First-principles data

Ni₉Mn₂Hf (P4/mmm, #123), +1.5% uniaxial strain along [100], other dimensions held by DFT-HSE06 -> calculated band gap 0.00 eV
Ti2Pt2SiGe (P21/m), at 8 GPa by PET-OMat-S (machine-learned potential) -> volume 14.8 Å³ per atom
ordered Ba₀.₇₅Ca₀.₂₅S (I4/mmm, #139) by evGW@r2SCAN -> calculated band gap 3.96 eV
TiAlAgS₄ (C2, #5) by PET-OMAD-S (machine-learned potential) -> shear modulus (Hill average) 13.05 GPa, Young's modulus (Hill average) 34.45 GPa, Poisson's ratio (Hill average) 0.320, longitudinal speed of sound in a polycrystal 3.835 km/s, transverse speed of sound in a polycrystal 1.974 km/s, elastic Debye temperature 234.8 K
MgZn2SeTe2 (Immm) by DFT-HSE06 (remark: doubtful: it includes the strain energy of another functional's geometry) -> formation energy -0.57 eV per atom
CuUP₂ (P4/nmm, #129) by DFT-r2SCAN (remark: doubtful; without LO-TO splitting) -> highest zone-center phonon frequency 336 cm⁻¹
Co₆TaZrSc₄ (I4/mmm, #139) by DFT-HSE06 -> volume 16.2 Å³ per atom
MoTiS₂Te₂ (P3m1, #156) by HSE06+D3(BJ) (remark: doubtful: it includes the strain energy of another functional's geometry) -> formation energy -0.81 eV per atom
CuInSnTeSe3 (P1), -2.4% uniaxial strain along [010] by DFT-HSE06 -> volume 28.3 Å³ per atom
MoRu3Ni2 (Amm2), +2% uniaxial strain along [100] by OFR2 -> density of states within about 0.2 eV of the Fermi level 1.071 states/eV per atom
CuAsSe₄ (C2/c, #15) by PET-OMAD-S (machine-learned potential) (remark: doubtful: it relaxed to a cell whose proportions differ from the given one's by over 8%) -> volume 23.6 Å³ per atom
RuGa2 (P4/mmm) by PET-MAD-S 1.6 (machine-learned potential) -> bulk modulus 120 GPa